DFT results

compound & symmetry & case & theory & calculated width of the largest electronic gap close to EF [eV] & calculated energy gap between occupied and unoccupied states [eV] & observed \\
\hline
tetragonal K3SeO4F & I4/mcm, No. 140 & Cl dopant on a F site, sublattice concentration 1/4 & PBEsol+D3 & 3.469 & 3.469 & - \\
triclinic InGaBAs3 & P1, No. 1 & Cd dopant on a Ga site (site 2 of 2), sublattice concentration 1/4 & HSE06 & 0.329 & 0.000 & - \\
trigonal Mg2SiO4 & P-3m1, No. 164 & - & HLE16 & 6.278 & 6.278 & Mg2SiO4 (forsterite, Pnma): optical gap = 7.5 eV (single crystal, onset of absorption, possibly excitonic, band gap may be higher, optical transmission) \\
KNa2Cu3P2 & R-3m & Zn substituting for Cu, 1 in 12 & HSE06 & 1.144 & 0.000 & - \\
trigonal lutetium silver telluride (LuAgTe2) & P-3m1, No. 164 & As dopant on a Te site, sublattice concentration 1/18 & PBEsol & 0.372 & 0.000 & - \\
BeCdSn2As4 & I-42m & Mg substituting for Be, 1 in 5 & HSE06 & 0.561 & 0.561 & - \\
monoclinic MgCd2S2Se & Cm, No. 8 & neutral Cd vacancy (site 4 of 4), supercell of 36 atoms & HSE06 & 2.245 & 2.245 & - \\
orthorhombic ordered Sc0.625In0.25Al0.125N & C222, No. 21 & neutral Sc vacancy (site 4 of 4), supercell of 48 atoms & HSE06 & 2.425 & 0.000 & - \\